Formula & Symmetry & System & Functional & Remark & Result \\
\hline
gas-phase oxidative addition Rh(acac)(cod) + N2H4 → Rh(acac)(NH2)2(cod) & - & acac: acetylacetonate, cod: 1,5-cyclooctadiene & transition-state theory with Eckart tunneling on PBE0-D3(BJ)//ωB97X-D3(BJ) & the same calculation in ωB97M-V missed its lab check on rates; spin-contaminated; may be far slower at low pressure & common logarithm of the high-pressure limiting rate coefficient in cm³ molecule⁻¹ s⁻¹ at 100 °C -43.1; common logarithm of the high-pressure limiting rate coefficient in cm³ molecule⁻¹ s⁻¹ at 200 °C -37.0; common logarithm of the high-pressure limiting rate coefficient in cm³ molecule⁻¹ s⁻¹ at 300 °C -33.1; common logarithm of the high-pressure limiting rate coefficient in cm³ molecule⁻¹ s⁻¹ at 400 °C -30.2 \\
bare m-ZrO$_{2}$(001) surface & - & surface O atom (bonded to 3 Zr; 2.6 Å below the adsorbate-free surface's top heavy atom) beside reacted MoO2Cl2 (split into ClMoO2 (on O and Zr) and Cl (on Zr)), coverage 0.93 × 10¹⁴ cm⁻² & r2SCAN+rVV10 & the surface is metastable, as it has a lower form; other products may be lower & min. O-Zr bond distance 2.06 Å; distance from O to its farthest bonded Zr neighbor 2.30 Å \\
a-InGaZnO (In:Ga:Zn = 3:1:1) & - & In atom (bonded to 5 O; 3.57 Å from the defect) at an O vacancy (charge 0; the missing O was bonded to 3 In; nearest metals In at 1.7 Å, In at 1.9 Å, In at 2.0 Å, In at 3.6 Å and Zn at 3.7 Å) & HSE06 on r2SCAN geometries & such values missed their lab check, which had only other elements; a learned potential made the glass & ¹¹⁵In quadrupole coupling C_Q (eQV_zz/h) -214 MHz \\
nickel germanide (NiGe) & Pnma & MnP prototype, b < a < c setting, pure shear stress on (010) along [001], other strains free to relax & r²SCAN & - & ε$_{⊥}$ (normal to the slip plane) at shear strain γ = 10.5% 1.3 % \\
amorphous-phase InGaZnO$_{4}$ & - & reaction Zn-O + HCl → Zn-Cl + H-O of one molecule with one Zn-O bond, for one 1.95 Å bond taken as typical, with O (coordinated to 2 Zn and 2 In, at 93°, 93° and 127° to the bond) displaced from the attacked Zn (4-fold coordinated by O) & rev-vdW-DF2 on r2SCAN+rVV10 geometries & the same calculation in r2SCAN+rVV10 missed its lab check on reaction energies; a learned potential made the glass; other bonds change too; the search is unsure in glasses with a metal; the molecule falls apart with no barrier; the attacked bond doesn't fully break & reaction energy ΔE referenced to the isolated molecule and the bare glass, negative if favorable 1.37 eV \\
bilayer of a-SiO$_{2}$ on top of a-InGaZnO$_{4}$ & - & O atom (bonded to 1 H at 1.02 Å and 2 Ga at 1.86 to 2.02 Å; bonded to the added H; 4.2 Å into the amorphous InGaZnO4 from the interface) at a Ga vacancy with added H (charge -2; 3.0 Å into the amorphous InGaZnO4 from the interface) in a stack & HSE06 ΔSCF & atoms' shifts narrowly missed their lab check; one small model of the interface; includes a wider rearrangement of the stack & ΔE$_{B}$(O 1s) relative to the same atom in the defect-free system -0.09 eV \\
the reaction Al(CH3)2BrCl* + ZrBr3* → Zr(CH3)Br3* + Al(CH3)BrCl* on Al-terminated D023-ZrAl3(110) & - & - & rev-vdW-DF2 & further bonds break past the saddle & stretched Al-C bond length in the TS geometry (bond breaking) 2.36 Å; C···Zr distance in the TS geometry (bond making) 2.86 Å; modulus of the imaginary harmonic frequency of the transition structure on a rigid slab 202 cm-1; net Bader charge of the adsorbate at the transition state -1.59 e; ZPE correction to the forward barrier -0.05 eV \\
pristine Mo(110) slab & - & band of the antisymmetric C-H stretch of CH3 bonded to Si (2 modes per cell) at the reacting site after the step SiHMe3 → SiMe3* + H*, lateral cell size 1.1 nm² & r2SCAN+rVV10 & such values missed their lab check in r2SCAN+rVV10; the product may have lower forms & intensity-weighted ⟨ν̃_harm⟩ 3085 cm-1; Morse estimate of the anharmonic vibrational wave number 2957 cm-1; harmonic vibrational frequency upon H-to-D isotopic substitution 2281 cm-1 \\